DFT results

formula & symmetry & case & functional & calculated band gap [eV] \\
\hline
NaInSbH & P6_3mc & - & HSE06 hybrid DFT & 1.49 \\
In3P2Sb & I4/mmm & external pressure of 3 GPa & HSE06 hybrid DFT & 0.00 \\
Sc6Co3AsP2 & C2 & - & DFT (PBEsol) & 0.00 \\
Mo2Au & I4/mmm & - & DFT (PBEsol) & 0.00 \\
IrTeF & P3m1 & - & DD-PBE0 & 1.29 \\
Zn6N & P-31m & - & r2SCAN meta-GGA & 0.00 \\
alpha-Hg2MoO4 & - & - & BEEF-vdW & 1.73 \\
Ru3Te2 & R32 & - & SCAN & 0.00 \\
RhCo3Ni2 & Amm2 & - & DFT-LDA & 0.00 \\
O & P4_2/mnm & - & r2SCAN meta-GGA & 2.28 \\
C15 TiCr2 & - & +2.4% axial strain in the [111] direction & HSE06 hybrid DFT & 0.00 \\
Sc5Co4Sb & P4/mmm & magnetic ordering: ferromagnetic & MS-PBEl & 0.00 \\